First-principles data

Q: What does ωB97X-D3(BJ) give for gaseous TiH3⁻ (triplet, anion of: titanium trihydride)?
A: The shortest Ti–H bond length (central atom to ligand) is 1.876 angstrom, the maximum centre-to-ligand Ti–H distance is 1.906 angstrom, the narrowest H–Ti–H angle is 111 deg and the widest angle at titanium between two Ti–H bonds is 125 deg.

Task: estimate the ωB97X-D3(BJ) result for gaseous TiH3⁺ (triplet, rearranged, cation of: titanium trihydride).
Answer: minimum interatomic separation between Ti and H 1.693 angstrom